SevenNet-l3i5 (machine-learned potential) run on tetragonal Zr2AgAl2 (space group #127) (remark: doubtful: it relaxed to a cell whose proportions differ from the given one's by over 8%) finished: elastic stiffness coefficient c44 = 59.65 GPa, isotropic Poisson ratio (VRH) = 0.306, aggregate compressional wave velocity V_P = 5.056 km/s, aggregate shear-wave velocity V_S = 2.674 km/s, Debye characteristic temperature from elastic data = 329.8 K
SevenNet-l3i5 (machine-learned potential) run on MgBe2Zn2S5 (space group R3m) finished: elastic stiffness coefficient c44 = 23.37 GPa, isotropic Poisson ratio (VRH) = 0.325, aggregate compressional wave velocity V_P = 6.233 km/s, aggregate shear-wave velocity V_S = 3.172 km/s, Debye characteristic temperature from elastic data = 401.0 K